{"formula": "CaZn₂", "sg": "P6₃/mmc, #194", "xc": "HSE12", "density of states within about 0.4 eV of the Fermi energy [states/eV per atom]": 0.342}
{"formula": "Ga₃Ge₂Y₃Zn", "sg": "P31m, #157", "case": "neutral v_{Ge}, supercell size: 27 atoms", "xc": "HSE06", "density of states within about 0.4 eV of the Fermi energy [states/eV per atom]": 0.337}
{"formula": "CoGa₃Sc", "sg": "Pm-3m, #221", "xc": "rVV10", "density of states within about 0.4 eV of the Fermi energy [states/eV per atom]": 0.514}
{"formula": "Co₄TaZr", "sg": "F-43m, #216", "xc": "HSE06", "density of states within about 0.4 eV of the Fermi energy [states/eV per atom]": 0.524, "spin polarization near the Fermi level [%]": 39.12, "maximum atom-resolved spin moment [μB]": 1.842}
{"formula": "Ca₆NSSn₂", "sg": "Fm-3m, #225", "case": "Al_{Sn}, 1 out of 8", "xc": "LDA", "density of states within about 0.4 eV of the Fermi energy [states/eV per atom]": 0.493}
{"formula": "S₄TaW", "sg": "P-6m2, #187", "case": "neutral v_{W}, supercell size: 24 atoms", "xc": "LAK", "density of states within about 0.4 eV of the Fermi energy [states/eV per atom]": 0.566}
{"formula": "GaPd₆W", "sg": "P4/mmm, #123", "xc": "r²SCAN", "density of states within about 0.4 eV of the Fermi energy [states/eV per atom]": 0.611}
{"formula": "Zr4Rh4InGa3", "sg": "Imm2", "xc": "LDA", "density of states within about 0.4 eV of the Fermi energy [states/eV per atom]": 0.745}
{"formula": "CRhTa₂", "sg": "R-3m, #166", "case": "neutral v_{Rh}, supercell size: 28 atoms", "xc": "r2SCAN+SOC", "density of states within about 0.4 eV of the Fermi energy [states/eV per atom]": 0.510}
{"formula": "Ag₄Ge₂La₃Sn₂", "sg": "C2/m, #12", "xc": "r²SCAN", "density of states within about 0.4 eV of the Fermi energy [states/eV per atom]": 0.274}
{"formula": "ScTe₂", "sg": "C2/m, #12", "case": "Ti_{Sc}, 1 out of 10", "xc": "r²SCAN", "density of states within about 0.4 eV of the Fermi energy [states/eV per atom]": 0.277}
{"formula": "Sr2Zn4InAl3", "sg": "P-4m2", "case": "neutral Zn vacancy (site 2 of 3), 30-atom cell", "xc": "HISS", "density of states within about 0.4 eV of the Fermi energy [states/eV per atom]": 0.335}